First-principles data

Within MACE-MPA-0 (machine-learned potential), the (11-20) surface of Pt2Pd7 (P-31m) (9.5 Å film) is found to have a surface energy σ of 1.67 J/m2. The (0 1 0) face of W2Si (Fddd) (6.3 Å film) was studied in DFT-PBEsol, where its surface energy σ equals 2.87 J/m2. The (1 0 1) face of Bi2MnTi4 (I4/mcm) (8.9 Å film) was studied in DFT-PBEsol, where its surface energy σ equals 1.67 J/m2. Within DFT-HSE06, the (010) surface of CoIn2 (Fddd) (7.0 Å film) (remark: doubtful: it includes the strain energy of another functional's geometry) is found to have a surface energy σ of 0.01 J/m2. Within MACE-MPA-0 (machine-learned potential), the (110) surface of CdZnO2 (Cmc21) (9.1 Å film) (remark: doubtful: the cells may differ in a second way, such as a distortion that only some of them made, so their differences needn't come from the stated change) is found to have a surface energy σ of 0.65 J/m2. Within DFT-r2SCAN, the (1 1 0) face of InZnNiTi (F-43m) (4.4 Å film) is found to have a surface energy σ of 1.22 J/m2. Within DFT-PBEsol, the (11-20) face of CsClF6 (R-3m) (11.4 Å film) is found to have a surface energy σ of 0.09 J/m2. Within PET-OMAD-S (machine-learned potential), the (11-20) surface of Pt3Cu4Al (R3m) (6.8 Å film) is found to have a surface energy σ of 1.79 J/m2.